Crystal, Space group, System, Method, Remark, Result, observed
Zr2VN3, P-6m2, -, PET-MAD-S 1.6 (machine-learned potential), -, shear modulus (Hill average) 147.5 GPa; Young's modulus (Hill average) 366.2 GPa; elastic constant C11 435.5 GPa; elastic constant C12 106.8 GPa; elastic constant C13 114.2 GPa; elastic constant C33 607.7 GPa, -
WMo, Cmmm, "(001) plane strained biaxially by -4.5%, remaining dimensions unchanged", PET-OMat-S (machine-learned potential), -, "energy relative to the unstrained cell 146.4 meV/atom; mean in-plane stress, positive in tension -36.98 GPa", -
InGaSeTe, P3m1, "[0001], [11-20] shear strain component = +1.5%", PBE+D3(BJ), -, mean distance to the nearest neighbour 2.642 Å; shortest distance from Te to its first shell of neighbours 2.675 Å; longest distance from Te to its first shell of neighbours 2.805 Å, -
Bi2O3, P-3m1, at 3 GPa, PBE, -, lattice constant a 3.862 Å; lattice constant c 5.954 Å; density 10.06 g/cm³; mean distance to the nearest neighbour 2.385 Å, Bi2O3 (phase not stated) at ambient pressure: density = 9.044 g/cm³ (from fused basic nitrate)
Hf2SnO6, Immm, -, PBEsol, -, formation energy -2.9 eV per atom, -
MgZnO2, Pmc21, -, PBE, -, formation energy -2.0 eV per atom, -
GeSi3, Pmn21, "(001) plane strained biaxially by +1.5%, remaining dimensions unchanged", MACE-MPA-0 (machine-learned potential), -, "energy relative to the unstrained cell 5.199 meV/atom; mean in-plane stress, positive in tension 2.560 GPa", -
MgNiO2, C2/m, "(001) biaxial strain, ε = -0.75%", rigid-ion Morse (force field), -, "energy relative to the unstrained cell 1.180 meV/atom; mean in-plane stress, positive in tension -2.765 GPa", -
Mg4ScNbO8, I-4, -, SevenNet-l3i5 (machine-learned potential), without LO-TO splitting, highest zone-center phonon 814 cm⁻¹, -
CdAl2SnO6, P-3m1, -, LDA, -, bulk modulus 126 GPa, -
In3Al5N8, Pm, in the unit cell of Ga3Al5N8, r²SCAN, -, lowest optical phonon at the zone centre (negative if imaginary) 68.76 cm⁻¹; mean electronic relative permittivity 4.872; long-wavelength refractive index (mean over directions) 2.207, -
NiMnSb, I-4m2, -, PBE, not the ground state, magnetic moment 0.0 μB per atom, "NiMnSb (C1_b half-Heusler, F-43m): saturation moment per atom = 1.33 μB"